First-principles data

According to r2SCAN+rVV10, antipolar Pbca-ZrO2 with 6.25% of the host cations replaced by yttrium and 1.56% of the oxygen sites left vacant to compensate (lattice-matched to the polar phase's (111) plane under +2% biaxial strain, own minimum-energy orientation, cation disorder from a single Zr30Y2O63 SQS) has an effective number of nearest neighbors of Y of 6.4, an average first-shell bond length of Y of 2.280 Å, an effective number of nearest neighbors of Zr of 6.7, an average first-shell bond length of Zr of 2.159 Å, an effective number of nearest neighbors of O of 3.4 and an average first-shell bond length of O of 2.163 Å.